crystal, system, method, remark, enthalpy at 298 K relative to the separated reactants [kJ/mol]
the reactant complex of the gas-phase ligand exchange Ni(acac)2 + Al(CH3)2Cl → Ni(acac)Cl + Al(acac)(CH3)2, triplet; acac: acetylacetonate, ωB97M-V//ωB97X-D3(BJ), not checked against measurements; a ground state's spin is unsure, -131.1
entrance-channel complex of the gas-phase WOCl₄ + HCOOH → W(HCOO)(OH)Cl₄ addition, singlet state, PBE0-D3(BJ)//ωB97X-D3(BJ), not checked against measurements, -65.1
pre-reaction complex of the gas-phase ligand exchange TaBr₅ + SiH(CH₃)₃ → TaHBr₄ + SiBr(CH₃)₃, singlet state, r²SCAN-D4//ωB97X-D3(BJ), not checked against measurements, -45.7
reactant complex of the gas-phase protolysis Pt(CH3)2(cod) + H2O2 → Pt(CH3)(OOH)(cod) + CH4, "singlet; cod: 1,5-cyclooctadiene", PW6B95-D3(BJ)//ωB97X-D3(BJ), not checked against measurements, -27.8
the reactant complex of the gas-phase abstraction Ru(cymene)(tmm) + F → Ru(cyclo[C(CH(CH3)2)CHCHC(CH2)CHCH])(tmm) + HF, "doublet; cymene: p-cymene, tmm: trimethylenemethane", PW6B95-D3(BJ)//ωB97X-D3(BJ), not checked against measurements, -224.2
product complex of the gas-phase ligand exchange Nb((CH3)3CN)(N(CH3)2)3 + Si2H6 → NbH((CH3)3CN)(N(CH3)2)2 + CH3N(CH3)SiH2SiH3, singlet state, PBE0-D3(BJ)//ωB97X-D3(BJ), not checked against measurements, -5.2
the product complex of the gas-phase protolysis Co(Me-amd)2 + HCOOH → Co(Me-amd)(HCOO) + HMe-amd, "quartet; HMe-amd: N,N'-dimethylacetamidine, Me-amd: N,N'-dimethylacetamidinate", r²SCAN-D4//ωB97X-D3(BJ), not checked against measurements, -132.8
intermediate formed when RuHF₄ undergoes gas-phase ligand exchange with BH₃ to yield RuH₂F₃ and BH₂F, "quartet, with both the old and the new bonds", ωB97M-V//ωB97X-D3(BJ), not checked against measurements, -82.8